{"formula": "BaZn2O3", "sg": "Immm, No. 71", "case": "in the SrZn2O3 lattice", "xc": "DD-RSH-CAM", "calculated Eg^dir [eV]": 5.048}
{"formula": "BaIrRh2In4", "sg": "R-3m", "xc": "DFT-PBEsol", "atomic volume [Å3/atom]": 22}
{"formula": "H4CoO2Br2", "sg": "C2/m, No. 12", "xc": "DFT-HSE06", "remark": "doubtful: the cells may differ in a second way, such as a distortion that only some of them made, so their differences needn't come from the stated change", "calculated E_gap [eV]": 4.0}
{"formula": "NbPt", "sg": "Pmma", "case": "+1.5% shear strain between [001] and [100]", "xc": "DFT-r2SCAN", "avg. NN distance rNN [Å]": 2.789, "d_min(Pt–first shell) [Å]": 2.789, "distance from platinum to the furthest atom in its first coordination sphere [Å]": 2.917}